## YSc5In2N8 (R3m, No. 160), +4.5% axial strain along [11-20] at fixed cross-section
DFT-PBE results
remark: doubtful
conduction-band effective mass: 0.48 m_e

## Cu3Se2 (P-421m)
LAK results
D(E) averaged from about 0.2 eV below to about 0.2 eV above EF: 0.856 states/eV per atom